First-principles data

formula & space group & system & theory & remark & HSE06 hole injection barrier from InP at the lowest-energy surface [eV] & barrier height min(Φ_e, Φ_h) from InP at the HSE06 level [eV] \\
\hline
K2AgNbS4 (001) & No. 70 & against: InP & band alignment (HSE06, as a correction to r2SCAN+rVV10) & about 0.7 eV less on a face of like energy & -0.08 & -0.08 \\
CsRbAgNbS4 & C2/c & (010) surface, against: InP & band alignment (HSE06, as a correction to r2SCAN+rVV10) & about 0.4 eV more on a face of like energy & -0.54 & -0.54 \\
Cs2AgYF6 (110) & No. 225 & against: InP & band alignment (HSE06, as a correction to r2SCAN+rVV10) & about 1.4 eV less on a face of like energy & 1.39 & 1.39 \\
Cs2AgScF6 (110) & No. 225 & against: InP & band alignment (HSE06, as a correction to r2SCAN+rVV10) & about 1.6 eV less on a face of like energy & 1.82 & 1.82 \\